{"compound": "TlAgRuF6", "space_group": "C2", "method": "r2SCAN shifted to the HSE06 gap", "refractive index at 589 nm (along c)": 1.71, "refractive index at 589 nm (at 14° from b)": 1.76, "refractive index at 589 nm (at 14° from a)": 1.76}
{"compound": "KPbYCl6", "space_group": "P-31c", "method": "r2SCAN+rVV10", "electrons per atom (filled shells, K 3p)": 6.0, "band centre from the valence band top (filled shells, K 3p) [eV]": -11.37, "electrons per atom (filled shells, Pb 6s)": 2.0, "band centre from the valence band top (filled shells, Pb 6s) [eV]": -5.46, "electrons per atom (filled shells, Pb 6p)": 1.2, "electrons per atom (filled shells, Y 4d)": 1.6}
{"compound": "BaLaPd4In2", "space_group": "P-6m2", "method": "r2SCAN", "shear modulus [GPa]": 25.6, "Young's modulus [GPa]": 67.7, "Poisson ratio": 0.32, "density [g/cm³]": 8.07, "hydrostatic bulk modulus [GPa]": 61.0, "universal anisotropy index": 0.38}
{"compound": "CaZnNiF6", "space_group": "P42nm", "method": "r2SCAN+U", "bulk modulus [GPa]": 100}